Simulation summary

1. wurtzite GaN in P63mc, interstitial Mo, charge +3, spin 3/2, about Cs symmetry, nucleus: Ga with 4 N at 1.82 to 2.21 Å, 1 Mo at 2.48 Å and 1 Ga at 2.62 Å, 2.48 Å from the atom with the most spin: DD-PBE0 on HSE06 geometries ⁶⁹Ga quadrupole coupling constant -61.3 MHz, ∫(ρ↑ − ρ↓) dV over the atom's Voronoi cell 0.044 electrons
2. c-BN, Mg on the B site next to Mg on the B site (Mg_B–Mg_B), charge 0, spin 1, about C2v symmetry, nucleus: B with 4 N at 1.47 to 1.59 Å, 1.47 Å from the atom with the most spin, mean of 2 alike: HSE06 (remark: probably depends on the cell's size; in a test radical the isotropic part was over 25% off the all-electron value) smallest-magnitude ¹¹B A-tensor principal component -7.74 MHz, principal ¹¹B hyperfine coupling constant with the second-largest absolute value -10.9 MHz, principal ¹¹B hyperfine coupling constant with the largest absolute value -11.7 MHz, core-polarization contribution to the ¹¹B isotropic hyperfine coupling constant 0.99 MHz
3. gaseous InF2I, name: difluoroiodoindium: G0W0@ωB97X-D3(BJ)//ωB97X-D3(BJ) (remark: not checked against measurements) IE of occupied level 2, numbered from the top with degenerate levels merged 12.4 eV, IE of occupied level 3, numbered from the top with degenerate levels merged 13.9 eV, IE of occupied level 4, numbered from the top with degenerate levels merged 14.3 eV, IE of occupied level 5, numbered from the top with degenerate levels merged 14.4 eV, IE of occupied level 6, numbered from the top with degenerate levels merged 16.0 eV, IE of occupied level 7, numbered from the top with degenerate levels merged 22.0 eV
4. free-standing ZrO2 slab (parent phase: monoclinic P21/c, orientation: (010), cation layers: 5), bare surfaces: r2SCAN+rVV10 (remark: not checked against measurements; the k-mesh can miss a band edge) ionisation potential averaged over the two faces 8.04 eV, electron affinity averaged over both surfaces 4.45 eV
5. LiF in Fm-3m, (211) slab, Li atom 1.32 Å beneath the outermost atom of a relaxed 1×1 slab, Li–F-terminated on both sides, thickness 15.5 Å, interlayer spacing 0.81 Å at the cleavage plane: r2SCAN (remark: the clean faces are a reconstruction, which may need heat to form) atomic displacement along the outward surface normal from the bulk-truncated position -0.09 Å, in-plane displacement from the bulk position 0.10 Å, q_Bader 0.91 e, nearest Li–F separation 1.882 Å
6. rock-salt PbSe, interstitial Al (Al_i), using elemental reference phases for the atomic chemical potentials: r2SCAN+rVV10 with HSE06 band edges (remark: a lower state may be missing; not checked against measurements) formation energy ΔEf with the Fermi level at the center of the bandgap 0.20 eV, preferred defect charge q with the electron chemical potential at mid-gap 3 e
7. rearranged F,NH-containing a-Si3N4 surface after adsorption of 1.7 HF molecules per nm², removal of one surface atom as NH3(g), periodic surface cell, 1.16 nm² in area: RPBE//r2SCAN+rVV10 (remark: not checked against measurements; a rebuilt layer, which a real surface needn't reach; an upper bound; one patch of a glass that a learned potential made) ΔE_removal at the most favorable site found, with any ligands drawn from the surface 2.64 eV
8. reaction Rh(acac)(cod)* → Rh(acac)* + cod* on Rh(211), acac: acetylacetonate, cod: 1,5-cyclooctadiene: rev-vdW-DF2 (remark: this method missed its lab check; the barrier may be too low, as DFT didn't follow the whole path; the barrier may be far too high, as the path may not begin at the reactant's lowest pose; DFT didn't follow the whole path) ETS − EIS, with the adsorbed reactant as initial state 0.58 eV, apparent activation energy relative to the gas-phase reactant -2.93 eV
9. perovskite BaTiO3 with 1 Al for Ti and 1 Nb for Ti in 8 formula units, lowest arrangement found, stress-free, space group Cm, pseudocubic axes a ≤ b ≤ c: LDA (remark: not checked against measurements; includes local shifts around the defects) mean Ti polar displacement along the a axis 0.064 Å, average polar displacement of Ti along b 0.046 Å, average c-axis polar displacement of titanium atoms 0.046 Å
10. fluorinated monoclinic-HfO2(001) slab with 7.6 bridging F atoms/nm², recoil ejection of O from the surface, velocity given to the O atom at 50° from the outward normal, random unshadowed azimuth, O-Hf bonds to the surface: 2, 0.21 Å beneath the highest atom, 1.06 nm² cell, T = 0 K: r2SCAN molecular dynamics (remark: not checked against measurements; a weaker kick sends it skimming sideways, and might free it in the end; from the kinematics of one elastic head-on hit from behind, so not a sputtering threshold) binary-collision lower limit on the He ion energy needed for the threshold recoil 25.1 eV, binary-collision lower limit on the Ne ion energy needed for the threshold recoil 16.3 eV, binary-collision lower limit on the Ar ion energy needed for the threshold recoil 19.6 eV, binary-collision lower limit on the Kr ion energy needed for the threshold recoil 29.8 eV, binary-collision lower limit on the Xe ion energy needed for the threshold recoil 41.4 eV, incident e⁻ energy at the onset of ejection by direct momentum transfer 106 keV
11. the aqueous oxidation of the Si-Ge bond of Si(GeH3)(OH)2-GeH3 (a cluster model of SiGe) by HO2⁻, 6 further explicit waters, etchant at 1 mol/L, multistep oxidation: LC-ωPBE-D3(BJ)/SMD//B3LYP-D4 (remark: this method missed its lab check; the change with temperature is unreliable; ωB97M-V's barriers for Ge and SiGe are far above those from measured etch rates) decadic logarithm of the Eyring–Polanyi rate per bond in s⁻¹ at 80 °C with etchant at 1 mol dm⁻³ 3.6
12. CH3CH(CH3)OH(ads) → CH3CH(CH2)OH(ads) + H(ads) on Ir(111) at a Cl precoverage of 7.8 nm⁻², slab area 1.03 × 10⁻¹⁴ cm² per cell: r2SCAN+rVV10//rev-vdW-DF2 (remark: the same calculation in rev-vdW-DF2 missed its lab check on clean surfaces' barriers; the layer rearranges into a higher form than its reference, and a lower one may exist; the search may have missed a lower arrangement of the layer) ETS − EIS, with the adsorbed reactant as initial state 1.04 eV, apparent activation energy relative to the gas-phase reactant 0.31 eV, coverage-induced shift of the transition-state energy from its clean-surface value, both relative to the gas phase 0.82 eV
13. Si–Si bond oxidation by H2O2 in the presence of HCl in water (SiF3-SiH3 cluster model of Si), +3 explicit H2O, [preassociated etchant] = 1 M, stepwise oxidation: ωB97M-V/SMD//B3LYP-D4 (remark: this method missed its lab check) ΔEel(separated reactants → reactant complex) -27.5 kJ mol⁻¹, electronic energy of TS1 (Si–O bond formation and H transfer) relative to the separated reactants -5.1 kJ mol⁻¹, electronic energy of the adduct intermediate relative to the separated reactants -6.4 kJ mol⁻¹, electronic energy of the second transition state relative to the separated reactants (2 Si-O bonds form, Si-Si breaks and O-O breaks) 17.1 kJ/mol, electronic energy of the product complex relative to the isolated reactants -581.2 kJ mol⁻¹
14. amorphous In-Ga-Zn oxide (In:Ga:Zn = 5:1:3), O atom (bonded to 1 Ga and 3 Zn; 3.43 Å from the defect) at interstitial H (charge -1; as a hydroxyl; nearest metals Zn at 2.6 Å, In at 2.6 Å, Ga at 2.6 Å, Zn at 2.6 Å and Ga at 2.7 Å): r2SCAN (remark: such values missed their lab check; a learned potential made the glass; it may ionize in a larger cell; metals trap two of the electrons, and in HSE06 such forms are almost never as stable as charge +1; includes a lasting rearrangement of the glass) ¹⁷O quadrupolar coupling constant C_Q 3.11 MHz, electric-field-gradient (EFG) asymmetry η 0.53
15. the Σ7 (21-30)[0001] symmetric tilt grain boundary in hcp Ru, pulled along its normal at 0 K with the lateral lattice held, 54-site bicrystal 4.3 Å across at its narrowest with boundaries 12 Å apart, 450 eV cutoff: PBEsol (remark: not checked against measurements; usually a few % past an instability) theoretical strength σth (maximum normal stress in tension) 32.9 GPa
16. O_i point defect near the interface of a-ZrO2 on a-SiO2, 0.8 Å from interface 1 in a-ZrO2, bonded to 2 O for q = +2 and to 3 Zr for q = -2: HSE06 (remark: one site in one model; a metastable level; not converged with the cell's size; its depth differs with its charge; this method missed its lab check) (+2/+1) charge transition level above the VBM of amorphous ZrO2 1.58 eV, thermodynamic transition level (+2/+1), energy below the conduction band minimum of amorphous ZrO2 3.48 eV, (+2/+1) charge transition level above the VBM of amorphous SiO2 2.28 eV, thermodynamic transition level (+2/+1), energy below the conduction band minimum of amorphous SiO2 5.19 eV
17. interstitial carbon close to the interface of SiO2 with the (1-100) face of 4H-SiC, 6.2 Å into the 4H-SiC from interface 2, bonded to 1 C + 2 Si at charge +2, bonded to 4 Si at charge -2, Fermi level at the VBM of 4H-SiC, against graphite: HISS (remark: one site in one model; its depth differs with its charge; not checked against measurements) E_f (q = -1) 9.34 eV
18. amorphous oxide of In and Ga in the atomic ratio 2:1, In atom (bonded to 7 O at 2.15 to 2.60 Å), quenched structure 5, no defects: r2SCAN (remark: such values missed their lab check, which had only other elements; a learned potential made the glass) C_Q(¹¹⁵In) 206 MHz, electric-field-gradient (EFG) asymmetry η 0.26
19. bare (110)-oriented Mo, band of the rock of CH3 bonded to Pt (the higher in wavenumber of 2 such; one mode per cell) at the reacting site after the step Pt(MeCp)Me3 → Pt(MeCp)Me2* + Me*, computational cell 1.1 nm² in area: r2SCAN+rVV10 (remark: not checked against measurements; other bonds also changed, which the equation doesn't show; the product may have lower forms) IR band intensity per simulation cell (electric field along the surface normal) 0.2 km/mol
20. amorphous In-Ga-Zn oxide (In:Ga:Zn = 2:3:1), Ga atom (bonded to 5 O at 1.86 to 2.06 Å), defect-free, quenched sample 7: r2SCAN (remark: such values missed their lab check; a learned potential made the glass) quadrupole interaction constant C_Q of the ⁷¹Ga nucleus -10.0 MHz, electric-field-gradient (EFG) asymmetry η 0.13
21. the reaction SiH2(CH3)2* → SiH2CH3* + CH3* on Pt(111): harmonic transition-state theory on RPBE//rev-vdW-DF2 (remark: the path may rise further; it probably has a faster way to split; only an estimate, as no saddle converged; a reactant or product has no intact minimum; further bonds break past the saddle) log10 of the reverse rate constant in s⁻¹ at 300 °C, per site at unit coverages 1.8
22. hydroxylated α-cristobalite SiO2(101) with 4.9 single silanols per nm², reaction O-Ti(C5H5)(NMe2)2* + O3 → O-Ti(NMe2)2(C5H5O3)* (oxidant's insertion; following O-H* + TiCp(NMe2)3 → O-Ti(C5H5)(NMe2)2* + HNMe2; the grafted Ti is bonded to one O of the surface), slab model with a 1.63 nm² lateral cell: r2SCAN+rVV10 (remark: not checked against measurements; a higher saddle may lie on the way; an electron probably moves on adsorption; one determinant describes ozone poorly; the surface has already gained unpaired spins) energy barrier measured from the adsorbed state 0.84 eV
23. HfZrO4 in Pc, N on the O site (N_O), on the O site with 2 Hf + 2 Zr neighbours at a mean 2.19 Å, and after electron capture on the O site with 2 Hf + 2 Zr neighbours at a mean 2.19 Å, net spin 0 μB at charge +5 and 1 μB at charge +4, metastable at charge +4: HISS (remark: it has rearranged away from the named sites; one charge is never the lowest (negative U); an unsure charge correction; a lower structure may be missing; this method missed its lab check) (+4/+5) thermodynamic transition level above the valence band edge 4.54 eV, (+4/+5) thermodynamic transition level below the conduction band edge 1.95 eV
24. amorphous oxide of In and Ga in the atomic ratio 1:5, O atom (bonded to 1 In and 2 Ga; 2.48 Å from the defect) at an O vacancy holding one H (charge -1; as H on metal; the missing O was bonded to 1 In and 2 Ga; nearest metals Ga at 1.4 Å, Ga at 1.6 Å, In at 2.4 Å, Ga at 2.9 Å and Ga at 3.4 Å): r2SCAN (remark: not checked against measurements; a learned potential made the glass; metals trap two of the electrons, and in HSE06 such forms are almost never as stable as charge +1; without the cell's charged background, about 0.2 eV higher per unit of positive charge; with the core hole its sign may differ) ΔEB(O 1s, initial state) with respect to the pristine-film O average -0.67 eV, O 1s binding energy shift without final-state effects, relative to the same atom in the absence of the defect -0.21 eV
25. OH⁻-induced splitting of In(OH)2(H2O)-AsH2 (InAs model cluster) at its In–As bond under aqueous conditions, +1 explicit H2O, [etchant] = 1 M, hydrolytic route: LC-ωPBE-D3(BJ)/SMD//B3LYP-D4 (remark: this method missed its lab check; the change with temperature is unreliable; the metal has fewer neighbors than in many solids, so may react far more easily than its film; the metal may hold too few waters; with so few waters the barrier may be far off; ωB97M-V's barriers on metals are below measured ones) decadic logarithm of the Eyring–Polanyi rate per bond in s⁻¹ at 80 °C with etchant at 1 mol dm⁻³ -2.6
26. alpha-Al2O3 in R-3c, C on Al's site next to Ga on Al's site, charge 0, spin 1/2, about C1 symmetry, nucleus: Ga with 6 O at 1.79 to 2.23 Å, part of the defect, 3.18 Å from the atom with the most spin: HSE06 (remark: this charge is never the stable one) ∫(ρ↑ − ρ↓) dV over the atom's Voronoi cell 0.009 electrons, local s-channel spin population (PAW-sphere projection) 0.003 electrons, Np↑ − Np↓ in the atom's PAW sphere 0.004 electrons, atomic d spin population ρd (PAW sphere) 0.002 electrons
27. bulk BP (F-43m) in which Cd substitutes for 6.25% of the B (N_Cd = 2.7×10²¹ cm⁻³), periodic dopants in the neutral charge state, lattice vectors of the r2SCAN-relaxed undoped host, spin-orbit effects omitted: LAK on r2SCAN geometries (remark: not checked against measurements; its carriers are neither clearly free nor bound) shift of the conduction band minimum on doping, referenced to the host atomic cores 0.184 eV, unfolded spectral weight of the conduction band minimum 89 %, percentage contribution of cadmium to the conduction band minimum (CBM) 5.4 %
28. adsorbate-free W (110) facet, Ta atom (bonded to 5 Cl, and to 3 W of the surface) of intact adsorbed TaCl5, coverage = 0.88/nm2: RPBE ΔSCF on r2SCAN+rVV10 geometries (remark: its lab check passed, but had no case like this; partly dissociated, with a bond stretched by over 18%; its calibration, in a metal, may not carry over; at best metastable, as a reacted form is lower; less sure for a transition metal in a compound) Ta 4f7/2 binding energy (referenced to the Fermi level, calibrated to one measured line) 23.66 eV
29. amorphous In-Ga-Zn oxide (In:Ga:Zn = 1:4:1), In atom (bonded to 6 O at 2.11 to 2.28 Å), defect-free, quenched sample 8: r2SCAN (remark: such values missed their lab check, which had only other elements; a learned potential made the glass; the sign means little, as η is near 1) C_Q(¹¹⁵In) 154 MHz, electric-field-gradient (EFG) asymmetry η 0.90
30. Si(100)-(2×1), with one F on each dimer atom, one impact of a neutral 50 eV Ar atom, incident at 75° from the normal, on a line that passes 0.63 Å from F 1.5 Å above the top and 1.83 Å from F 1.5 Å above the top, slab at 0 K, depths below the host's highest atom, negative above it: r2SCAN molecular dynamics (remark: one trajectory, not a mean) projectile KE after 142.5 fs 22.32 eV
31. luzonite-type Ga3AlAs4, Co on the Ga site (Co_Ga), ordered alloy: r2SCAN with HSE06 band edges (remark: this method missed its lab check) most positive stable charge state 0.00 e, lower limit of the stable charge states -1 e
32. amorphous InGaZnO4 surface at a coverage of 6.9 OH per nm², surface O atom (bonded to H and Ga, and to W of the adsorbate; donating an H bond to O; 1.4 Å below the adsorbate-free surface's top heavy atom) beside the adsorbed product of the step O-W(NtBu)2(NMe2)* + H2O → O-W(NtBu)2(OH)* + HNMe2 (earlier: W(NtBu)2(NMe2)2 binds at O-H and loses NMe2 as HNMe2), coverage = 0.86/nm2: r2SCAN+rVV10 (remark: one small patch, and a learned potential made the glass; the surface is metastable, as it has a lower form; the product may have lower forms) oxygen–hydrogen bond length 0.97 Å, oxygen–gallium bond length 2.01 Å, distance from surface O to the bonded W atom of the adsorbate 2.12 Å, H···O hydrogen-bond length (as donor) 2.22 Å